First-principles data

| Formula | Space group | Functional | Remark | Fermi velocity averaged over the Fermi surface [10⁵ m/s] |
|---|---|---|---|---|
| Ge1 Sc1 | Cmcm | GGA-PBE | doubtful | 4.420 |